Calculated properties

formula & space group & functional & phonon free energy F$_{ph}$(50 K) [meV/atom] & phonon free energy F$_{ph}$(100 K) [meV/atom] & phonon free energy F$_{ph}$(200 K) [meV/atom] & phonon free energy F$_{ph}$(298 K) [meV/atom] & phonon free energy F$_{ph}$(600 K) [meV/atom] & phonon free energy F$_{ph}$(1000 K) [meV/atom] \\
\hline
Mg$_3$MnN$_4$ & #31 & r2SCAN & 77 & 76 & 70 & 58 & -14 & -164 \\
KRhF$_6$ & #148 & r2SCAN & 50 & 46 & 29 & 4 & -113 & -326 \\
VS$_3$ & #11 & r2SCAN+rVV10 & 49 & 47 & 36 & 15 & -88 & -282 \\
Mn5Si3-type Zr5Si3 & P63/mcm & r2SCAN & 40 & 38 & 24 & 0.0 & -114 & -325 \\
Hf$_5$Sn$_4$ & #193 & r2SCAN & 22 & 17 & -8 & -44 & -199 & -465 \\
CuSi$_2$P$_3$ & #9 & r2SCAN & 57 & 55 & 45 & 27 & -66 & -246 \\
ZrGeO$_4$ & #141 & r2SCAN & 75 & 74 & 66 & 52 & -27 & -185 \\
Ti5Si3 & P63/mcm & r2SCAN & 50 & 49 & 39 & 21 & -76 & -261 \\
Ba$_2$CrO$_4$ & #14 & r2SCAN+U & 51 & 48 & 32 & 7 & -109 & -318 \\
RbEuSiS$_4$ & #19 & r2SCAN+rVV10 & 38 & 34 & 14 & -15 & -147 & -379 \\
La$_5$GaSe$_8$ & #82 & r2SCAN+rVV10 & 20 & 14 & -12 & -50 & -211 & -484 \\
Gd$_2$ZnO$_4$ & #12 & r2SCAN & 54 & 51 & 38 & 17 & -87 & -281 \\
MgHgCd2S4 & I-42m & r2SCAN+rVV10 & 34 & 28 & 6 & -25 & -165 & -409 \\
huntite-type TbAl$_3$(BO$_3$)$_4$ & - & r2SCAN & 109 & 108 & 104 & 94 & 36 & -89 \\
YCoGe & Pnma & r2SCAN & 30 & 27 & 8 & -21 & -153 & -389 \\
La$_2$AgCuO$_2$Te$_2$ & #115 & r2SCAN & 29 & 22 & -2 & -38 & -189 & -449 \\
La$_2$HfO$_5$ & #63 & r2SCAN & 54 & 52 & 40 & 19 & -83 & -274 \\
ZnTaO$_3$F & #2 & r2SCAN & 63 & 61 & 50 & 31 & -65 & -247 \\
Ni$_2$ZrSnO$_6$ & #146 & r2SCAN+U & 66 & 65 & 57 & 42 & -41 & -206 \\
LaMoO$_4$F & #12 & r2SCAN & 61 & 58 & 43 & 20 & -87 & -284 \\
FeCo$_2$B & #62 & r2SCAN & 54 & 53 & 43 & 25 & -71 & -255 \\
Fe$_3$B$_2$ & #127 & r2SCAN & 68 & 67 & 60 & 47 & -32 & -191 \\
TiNiSi-type MnCoSi & - & r2SCAN & 48 & 47 & 36 & 17 & -84 & -275 \\
Nd$_2$NiMnO$_6$ double perovskite & - & r2SCAN+U & 63 & 61 & 53 & 36 & -51 & -223 \\